Computed values

According to DFT-HSE06, orthorhombic ordered Hg0.5Zn0.5Te(100) (Pna2_1, no. 33) (11.5-Å-thick slab) has an average nearest-neighbor distance of 2.661 Å, a slab thickness between the outermost nuclei of 9.608 Å and a shortest interatomic distance d_min of 2.547 Å.

According to DFT-r2SCAN, monoclinic NaCu3Hg2Ge2S8 (C2, no. 5) has a formation energy from the elements of -0.46 eV per atom.

At the SevenNet-0 (machine-learned potential) level, a (10-10)-oriented surface of hexagonal Sc2Fe3Si (scandium iron silicide) (P6_3/mmc, no. 194) (12.7-Å-thick slab) shows a surface energy γ of 1.68 J/m^2.

According to MS1, a neutral Au self-interstitial in tetragonal Pd-Au-In compound Pd3Au12In (P4/mmm, no. 123) (32-atom cell, μ_i = μ_i(pure element)) (remark: doubtful: it includes the strain energy of another functional's geometry) has a ΔE_f of 2.49 eV.

According to vdW-DF, SrBi2O6 (P-31m) has a harmonic mean of the directional hole effective masses of 3.734 m0.

According to DFT-HSE06, a neutral P-on-As antisite (site 1 of 2) in In8PAs6Sb (Fmm2) (32-atom cell) has a calculated width of the largest electronic gap close to E_F of 0.398 eV and a calculated E_LUMO − E_HOMO of 0.398 eV.

At the r²SCAN+D4 level, substitutional P on the Te site (site 2 of 4) in orthorhombic Cd5Hg3Se2Te6 (Pmm2, no. 25) (1 in every 12 substituted) (remark: doubtful: it includes the strain energy of another functional's geometry) shows an energy of substitution of 1.42 eV.

According to rVV10, monoclinic CaPb2Br6 (calcium lead bromide) (C2/m, no. 12) has a formation energy from the elements of -1.57 eV per atom.

According to DFT-HSE06, a neutral O self-interstitial in monoclinic AgFeS2O8 (C2/m, no. 12) (36-atom cell, μ_i = μ_i(pure element)) (remark: not the ground state) has a ΔE_f of 2.10 eV.

At the DFT-r2SCAN level, tetragonal Cr-Pd compound CrPd4 (I4/m, no. 87) (remark: not the ground state) shows a formation energy from the elements of -0.11 eV per atom.

According to r²SCAN+rVV10, tetragonal ordered Mg0.75Zn0.25O(100) (P4/nmm, no. 129) (4.5-Å-thick slab) has an electron affinity of 3.37 eV.

According to DFT (LDA), monoclinic GeSi3C (Cm, no. 8) has a mean density of states in a window of roughly ±0.4 eV centred on E_F of 0.102 states/eV per atom.

At the DFT-HSE06 level, the (111) surface of Fe2Rh6B (Fm-3m) (17.9 Å film) shows a mean density of states in a window of roughly ±0.2 eV centred on E_F of 0.440 states/eV per atom, a spin polarization near E_F of 19.14 % and a highest spin magnetic moment among all atomic sites of 3.803 μB.

According to DFT-PBEsol, a (100) film of Sc4TiAs5 (about 8 Å thick ({310} on the underlying cubic axes), with Hf for the outermost Sc) has an electron work function of 4.09 eV.

According to DFT-PBEsol, a neutral Y-site vacancy in cubic YCu6O8 (yttrium copper oxide) (Fm-3m, no. 225) (60-atom cell, μ_i = μ_i(pure element)) has a ΔE_f of 11.51 eV.

At the DFT-PBEsol level, tetragonal DyNi2Ge2 (dysprosium nickel germanide) (I4/mmm, no. 139) shows an a of 4.026 Å and a lattice parameter c of 9.665 Å. In the lab, it shows a = 4.035, c = 9.758 Å (CeAl2Ga2 type).

At the SevenNet-0 (machine-learned potential) level, a neutral Nb-on-Ti antisite defect in cubic Ti-Nb-Fe compound TiNbFe4 (F-43m, no. 216) (24-atom cell, μ_i = μ_i(pure element)) shows a ΔE_f of 0.60 eV.

At the vdW-DF2 level, monoclinic Nb2VS6 (niobium vanadium sulfide) (Cm, no. 8) shows a formation energy from the elements of -1.11 eV per atom.

At the HSEsol level, a (11-20)-oriented surface of hexagonal ZnMoN2 (zinc molybdenum nitride) (P6_3mc, no. 186) (4.3-Å-thick slab) shows a calculated minimum direct energy gap of 0.907 eV.

According to DFT-HSE06, orthorhombic Y-Co-Ga compound Y4Co3Ga (Pmm2, no. 25) has a calculated band gap E_g of 0.00 eV.

According to DFT-PBEsol, a (100)-oriented surface of triclinic LiCl2 (lithium chloride) (P-1, no. 2) (10.5-Å-thick slab) has an electron affinity of 4.34 eV.

At the DFT-r2SCAN level, Sn substituting for As (9-fold site) in HfMoAs (P31m) (1 in 9) shows an a of 7.147 Å, a lattice parameter c of 3.476 Å, an average bond length at the dopant site (9 nearest neighbors) of 2.839 Å and a per-atom volume change ΔV/V_0 of 1.739 %.

According to optB88-vdW, monoclinic Ti2Pt2Se7Te (Pm, no. 6) has a mean density of states in a window of roughly ±0.4 eV centred on E_F of 0.405 states/eV per atom.

According to DFT-HSE06, a neutral Nb-site vacancy in tetragonal ordered NbW0.5Mo0.5 (P4/mmm, no. 123) (32-atom cell, μ_i = μ_i(pure element)) (remark: doubtful: it includes the strain energy of another functional's geometry) has a ΔE_f of 5.43 eV.

According to r²SCAN+SOC, a neutral Pt-site vacancy in hexagonal Ca-Pt-Ga compound CaPtGa (P-6m2, no. 187) (36-atom cell, μ_i = μ_i(pure element)) (remark: doubtful: it includes the strain energy of another functional's geometry) has a ΔE_f of 2.12 eV.

According to PBEsol+DMFT, monoclinic LiRuBi2O6 (lithium ruthenium bismuth oxide) (P2_1/c, no. 14) (remark: not the ground state) has a long-time d-shell moment in the paramagnet (maximum over sites) of 2.276 μB and a max. instantaneous d moment of 2.600 μB.

According to DFT-PBEsol, cubic Co8Fe4Si3Ge (Pm-3m, no. 221) has a mean density of states in a window of roughly ±0.4 eV centred on E_F of 1.175 states/eV per atom, a spin polarization near E_F of -67.80 %, a highest spin magnetic moment among all atomic sites of 2.678 μB, a magneto-crystalline anisotropy energy per atom (positive values indicate an easy axis) of 0.000 meV/atom, a magnetocrystalline anisotropy energy density (positive for an easy axis) of 0.000 MJ/m³ and an element-resolved orbital moment for the most magnetic element of 0.069 μB.

According to DFT (LDA), substitutional Si on the N site (site 1 of 3) in rhombohedral ordered Al0.2Sc0.8N (R-3m, no. 166) (6.67% Si doping) has a calculated width of the largest electronic gap close to E_F of 0.225 eV and a calculated E_LUMO − E_HOMO of 0.000 eV.

At the MACE-MPA-0 (machine-learned potential) level, substitutional Cr on the P site in chalcopyrite-type CuPN2 (1 in every 8 substituted) shows an energy of substitution of 0.17 eV.

At the DFT-r2SCAN level, tetragonal Sc3Si2 (scandium silicide) (P4/mbm, no. 127) shows an a of 7.006 Å and a lattice parameter c of 3.950 Å.

According to DFT-PBEsol, rhombohedral Ti-Ir-Co compound Ti4Ir2Co(0001) (R-3m, no. 166) (13.8-Å-thick slab) has a mean density of states in a window of roughly ±0.2 eV centred on E_F of 0.813 states/eV per atom, a spin polarization near E_F of 29.67 % and a highest spin magnetic moment among all atomic sites of 0.720 μB.

At the DFT-r2SCAN level, tetragonal V5RuGe2 (vanadium ruthenium germanide) (P-4m2, no. 115) shows a mean density of states in a window of roughly ±0.4 eV centred on E_F of 0.565 states/eV per atom.